Simulation summary

- interstitial H near the interface of Al2O3 on GaN(0001), 0.8 Å into the GaN from interface 2, the N face, (000-1), of GaN against Al2O3, bonded to 1 N at charge +1, bonded to 3 Al at charge -1: HSE (remark: one site in one model; a metastable level; the H stays a proton, with its electrons on the stack's own atoms; its depth differs with its charge; this method missed its lab check) (0/-1) charge transition level above the VBM of GaN 1.32 eV, E_CBM(GaN) − ε(0/-1) 1.89 eV, (0/-1) charge transition level above the VBM of amorphous Al2O3 2.77 eV, (0/-1) charge transition level below the CBM of amorphous Al2O3 2.67 eV
- N vacancy close to the GaN(1-100)/SiO2 interface, interface 2, 6.2 Å into GaN, 4×Ga coordination: TASK (remark: one site in one model; a metastable level in HSE06; the same calculation in HSE06 missed its lab check) (+3/+2) charge transition level above the VBM of GaN 0.00 eV